r2SCAN, Reuss's bound at 300 K gives La6Ni6P17 (I-43m) a bulk modulus in the Reuss approximation at T = 300 K from the r2SCAN meta-GGA of 102.2 GPa.
r²SCAN predicts that AgGaGeO4 (R3c) has a calculated energy gap of 2.22 eV.
r2SCAN, with independent particles predicts that Fe6Ge5 (C2/m) has a 193 nm k value of the film of 2.69 and a n_film(193 nm) of 1.87.
r2SCAN+rVV10 predicts that Ga3AlSb4 (P-43m) has a calculated energy gap of 0.72 eV.
r2SCAN with independent particles and r2SCAN's gap, where absorption reaches 1 per μm predicts that BiCd2O2(AsO4) (Cmc21) (gap: own, wavelength: 589, thickness: 500) (remark: by direct transitions alone, 0.24 eV above the indirect gap) has a photon energy at which the absorption coefficient reaches 1 μm⁻¹ of 3.02 eV.
r2SCAN with the coupling to phonons predicts that Ho3Tl4 (R-3) has a r2SCAN Sommerfeld coefficient of 19.57 mJ/(mol K²).
isotropic Eliashberg theory in r2SCAN gives BaPdGe2 (Pmmn) a r2SCAN-based critical temperature within the isotropic Migdal–Eliashberg formalism of 0.1 K.
r2SCAN's bands fitted to HSE06's (with spin-orbit coupling) gives CdInAsS (R3m) an electronic band gap used (HSE06 hybrid functional, spin-orbit effects included) of 0.88 eV.
HSE06 predicts that Ag2MgSiS4 (I-42m) has a calculated energy gap of 2.67 eV.
the bands' velocities (r2SCAN, with PBEsol's spin-orbit correction) predicts that Ta3NbC4 (Cmmm) has an unscreened free-carrier plasma energy (r2SCAN meta-GGA, any SOC correction included) of 7.36 eV.
r2SCAN+rVV10 predicts that Ag2MgSiTe4 (I-4) (temperature: 700, phases: crystal) has a V_cryst (AIMD, 700 K) of 31.23 Å3/atom.
r2SCAN+rVV10 predicts that the Mg4CdTe5(01-11) surface (P3m1) (remark: perhaps lowered by a distortion) has a surface formation energy of 0.49 J m-2.
perturbation theory (r2SCAN) gives zircon thorium germanate a clamped-ion permittivity ε_∞ used for AMSET transport calculations of 3.7.
r2SCAN, for the best-conducting or the mean polarisation gives Hf8C4N3 (C2/m) (remark: above a zero of ε1 at 1.68 eV that is too damped to count) an E_pl of the lowest plasmon mode (best-conducting or average polarization) of 21.07 eV.
r2SCAN+U gives NiVO4 (C2/c) a ρ_calc of 4.30 g/cm^3 and an E_compound − E_competing phases of 122 meV atom⁻¹.
r2SCAN+rVV10 gives InSn2S4 (R-3m) a calculated energy gap of 0.00 eV.
AMSET without the carriers' screening of phonons (r2SCAN's bands fitted to HSE06's, with spin-orbit coupling) gives Ag2ZnSiSe3S (Cm) an electron mobility at 900 K (AMSET) of 66 cm² V⁻¹ s⁻¹, an AMSET-calculated power factor (PF) at 900 K, maximised over electron concentration of 5.4 μW/(cm K²), a Seebeck coefficient calculated with AMSET at 900 K and an electron concentration of 10¹⁹ cm⁻³ of -227 uV/K, a peak n-type ZT at 900 K with an assumed lattice thermal conductivity of 0.37, an electron mobility μ_e at 900 K along the second-highest-mobility axis (AMSET) of 67 cm² V⁻¹ s⁻¹ and an inverse electron lifetime due to polar phonons in the impurity-free crystal at 900 K of 121.9 per ps.
r2SCAN, Reuss's bound at 300 K predicts that CaFe2O4-type BaGd2O4 has a bulk modulus in the Reuss approximation at T = 300 K from the r2SCAN meta-GGA of 111.4 GPa.
PBEsol predicts that La3S4 (I-43d) has a London penetration depth λ_L in the clean limit of 132 nm, a ξ_0 (clean limit) of 8 nm, a superconducting gap variation over the Fermi surface of 13 % and an electron–phonon coupling constant times mean square phonon energy of 360 meV².
r2SCAN, intrinsic part, bands filled at 300 K predicts that cubic tantalum carbide has a SHC for spin along the spin-current direction (r2SCAN) of 0 ħ/e S/cm and a r2SCAN SHC of -251 ħ/e S/cm.
r²SCAN predicts that TiWAu (P4/nmm) has an E_f of -0.30 eV atom⁻¹.
r²SCAN predicts that Ce3Al (Pm-3m) has a compression modulus of 38 GPa.
r2SCAN, with independent particles predicts that SrZn (Cmcm) has a 193 nm k value of the film of 1.22, a n_film(193 nm) of 0.99 and a film thickness required to reach an optical density of 3 at 193 nm of 92 nm.
r²SCAN predicts that Zr4C3N (R-3m) has a net magnetization of 0.00 μB per atom.
HSE06 gives Sn2GeSi (I-42d) a calculated energy gap of 0.59 eV.
HSE06 predicts that Bi3AsSe3 (P21/m) has a calculated smallest direct gap of 0.89 eV, a bandgap calculated with spin–orbit coupling (SOC) of 0.32 eV, a ρ_calc of 7.20 g/cm^3 and an E_compound − E_competing phases of 46 meV atom⁻¹.
r2SCAN+rVV10 gives Na6GaGe2 (R-3m) a ρ_calc of 2.62 g/cm^3, an E_compound − E_competing phases of 22 meV atom⁻¹, a cohesive energy of the solid of 2.14 eV atom⁻¹ and a N(E_F) of 0.22 per eV per atom.
r²SCAN gives Ti4ZnBi2 (I4/mcm) a largest atomic magnetic moment of 0.93 μB, a net magnetization of 0.41 T, a magnitude of the spin polarisation P at the Fermi energy of 25 % and an energy advantage of parallel spin alignment over the best alternative arrangement of 13 meV per magnetic atom.
r²SCAN predicts that the WSi(103) surface (P4/nmm) has an E_vac − E_F of 4.50 eV.
r2SCAN+rVV10 predicts that the In4SbP3(124) surface (Amm2) has a surface formation energy of 0.68 J m-2.
r²SCAN gives KGd2AgS4 (Cmcm) a net magnetization of 0.00 μB per atom.
HSE06 with spin-orbit coupling where it matters, at 300 K gives CuAl3As2Se2 (P-4m2) a m*_DOS,h (HSE06) of 0.79 m_e.